Calculated properties

Compound, Symmetry, System, Method, Static ε_r, lab value
In2Al4P3As3, "P3m1, No. 156", at the lattice parameters of Ga2Al4P3As3, r2SCAN, 10.2, -
InTaO4, "C2/m, No. 12", -, r2SCAN, 14.4, -
powellite (CaMoO4), -, "(110) in-plane biaxial strain of +3%, no out-of-plane cell relaxation", r2SCAN, 12.3, unstrained CaMoO4 (I41/a): static permittivity = 10.79
NaInSe2, "I-42d, No. 122", -, PBEsol, 8.7, -
La2NbAsO8, "I-4m2, No. 119", (100) plane strained biaxially by -1%, PBEsol, 11.4, -
Cs3SeO4H, "P-43m, No. 215", -, r2SCAN, 6.6, -
CsNaSe, "P4/nmm, No. 129", -, r2SCAN, 8.2, -
KTaF6, "R-3m, No. 166", -, PBEsol, 10.0, -